First-principles data

With DFT-LDA, we obtain for yttrium- and silicon-doped Pca2_1 HfO2 with the two dopants on 12.5% and 6.25% of the cation sites respectively and 3.12% of the O sites vacant for charge compensation (stress-free, one quasi-random Hf26Y4Si2O62 cell) (remark: not checked against measurements) a mean optical permittivity of 4.87.
Calculations on tetragonal (P42/nmc) Hf0.5Zr0.5O2 co-doped with Al on 3.12% and Ga on 3.12% of the cation sites, with compensating vacancies on 1.56% of the O sites (stress-free, one quasi-random Hf15Zr15AlGaO63 cell) with r2SCAN meta-GGA (remark: not checked against measurements; the tetragonal cell is distorted, and is tetragonal only on average; the cell is held, and may deform if free) yield a mean optical permittivity of 4.80.
Calculations on Ba,Mo-codoped polar orthorhombic HfO2 (Pca2₁) with 6.25% Ba and 6.25% Mo on the cation sites (stress-free, one quasi-random Hf28Ba2Mo2O64 cell) with DFT-LDA (remark: not checked against measurements) yield a mean optical permittivity of 5.49.
With GGA-PBEsol, we obtain for tetragonal (P42/nmc) HfO2 with Y on 6.25% of the cation sites, Gd on 6.25% of the cation sites and compensating vacancies on 3.12% of the O sites (stress-free, one quasi-random Hf28Y2Gd2O62 cell) (remark: not checked against measurements; the tetragonal cell is distorted, and is tetragonal only on average) a mean optical permittivity of 5.04.
With r2SCAN+rVV10, we obtain for neodymium-doped tetragonal ZrO2 (space group P42/nmc) with Nd on 6.25% of its cation sites and compensating vacancies on 1.56% of its O sites (clamped to the polar phase's (001) plane at +2% biaxial strain, in its own lowest orientation, one quasi-random Zr30Nd2O63 cell) (remark: not checked against measurements; the tetragonal cell is distorted, and is tetragonal only on average) a mean optical permittivity of 4.89.
Calculations on Hf0.5Zr0.5O2:Cd (Pca2₁, 3.12% cation-site substitution, 1.56% of O sites vacant for charge balance) (stress-free, one quasi-random Zr16Hf15CdO63 cell) with r2SCAN+rVV10 (remark: not checked against measurements) yield a mean optical permittivity of 4.88.
Calculations on Al,Ta-codoped polar orthorhombic Hf0.5Zr0.5O2 (Pca2₁) with 12.5% Al and 12.5% Ta on the cation sites (stress-free, one quasi-random Hf12Zr12Al4Ta4O64 cell) with GGA-PBEsol (remark: not checked against measurements) yield a mean optical permittivity of 5.22.
With HSE06 hybrid DFT, we obtain for P21/c ZrO2 co-doped with 12.5% Al on the cation sublattice and 6.25% F on the anion sublattice (stress-free, one quasi-random Zr28Al4O60F4 cell) (remark: not checked against measurements) a mean optical permittivity of 4.25.
With GGA-PBEsol, we obtain for Hf0.5Zr0.5O2 with the monoclinic P21/c structure and 3.12% cationic substitution by Ce (stress-free, one quasi-random Zr16Hf15CeO64 cell) (remark: not checked against measurements) a mean optical permittivity of 5.21.
Calculations on monoclinic (P21/c) HfO2 with Ti on 6.25% of the cation sites (stress-free, one quasi-random Hf30Ti2O64 cell) with r2SCAN meta-GGA (remark: not checked against measurements) yield a mean optical permittivity of 4.67.
Calculations on ZrO2:Nd (Pca2₁, 12.5% cation-site substitution, 3.12% of O sites vacant for charge balance) (stress-free, one quasi-random Zr28Nd4O62 cell) with GGA-PBEsol (remark: not checked against measurements; the polar phase is strongly distorted) yield a mean optical permittivity of 5.37.
With DFT-LDA, we obtain for calcium-doped tetragonal Hf0.5Zr0.5O2 (space group P42/nmc) with Ca on 6.25% of its cation sites and compensating vacancies on 3.12% of its O sites (stress-free, one quasi-random Hf15Zr15Ca2O62 cell) (remark: not checked against measurements; the tetragonal cell is distorted, and is tetragonal only on average) a mean optical permittivity of 5.22.